[transition-state theory on optB88-vdW//r²SCAN+rVV10] W (110), bare, MoCl5 adsorbed on a full inhibitor layer of butylsilane (bound by SiH3(nBu) → SiC4H11* + ½ H2; 4.7 per nm²), less one molecule per cell,, 1.48 nm² cell (remark: not checked against measurements; the adsorbed precursor is ionized, so this holds only at about one per cell; the reference layer relaxed to a lower form; with estimated vibrations): Ea(molecular desorption, 400 °C) in the Arrhenius rate law = 1.88 eV, log10 of the molecular desorption rate constant in s⁻¹ at 250 °C = -1.3, log10 of the molecular desorption rate constant in s⁻¹ at 400 °C = 2.8, log10 of the molecular desorption rate constant in s⁻¹ at 550 °C = 5.3
[transition-state theory on rev-vdW-DF2//r²SCAN+rVV10] NH₂/NH-terminated amorphous Si₃N₄ (4.3 NH₂/nm², 4.3 NH/nm²), reaction N-H* + Ru(EtCp)2 → N-Ru(EtCp)* + EtCpH (Ru(EtCp)2 = bis(ethylcyclopentadienyl)ruthenium) at a full inhibitor layer of pinacolborane (bound by HBpin + H* → BC6H12O2* + H2; 1.7 per nm²), less one molecule per cell,, 1.16 nm² cell, gas at 10 Pa (remark: not checked against measurements; its edge-sharing tetrahedra may be unusually reactive; one patch of a glass that a learned potential made; the slab has a lower form; with estimated vibrations): log10 of the net turnover frequency in s⁻¹ at 150 °C, neglecting competing reactions = -19.6, log10 of the net turnover frequency in s⁻¹ at 250 °C, neglecting competing reactions = -15.2, log10 of the net turnover frequency in s⁻¹ at 350 °C, neglecting competing reactions = -12.2
[transition-state theory on optB88-vdW//r²SCAN+rVV10] bare (100) face of TiN, MoO2Cl2 adsorbed on a full inhibitor layer of iodoethane (bound by EtI → C2H5* + I*; 1.7 per nm²), 1.78 nm² cell, gas at 10 Pa (remark: not checked against measurements; with estimated vibrations): log₁₀ of the equilibrium fractional surface coverage of the undissociated molecule at 400 °C, reactions excluded = 0.0
[transition-state theory on rev-vdW-DF2//r²SCAN+rVV10] amorphous SiO₂ with 4.1 OH per 100 Å² of surface, reaction O-H* + Ru(acac)3 → O-Ru(acac)2* + Hacac (Ru(acac)3 = tris(acetylacetonato)ruthenium) at a full inhibitor layer of bis(dimethylamino)dimethylsilane (bound by SiMe2(NMe2)2 + H* → SiC4H12N* + C2H7N; 2.1 per nm²), less one molecule per cell,, 1.45 nm² cell, gas at 10 Pa (remark: not checked against measurements; one patch of a glass that a learned potential made; the reference layer relaxed to a lower form; the slab has a lower form; with estimated vibrations): log10 of the net turnover frequency in s⁻¹ at 150 °C, neglecting competing reactions = -8.7